1. K6MgI8 [Fm-3m]: r2SCAN+rVV10 computed energy band gap 4.13 eV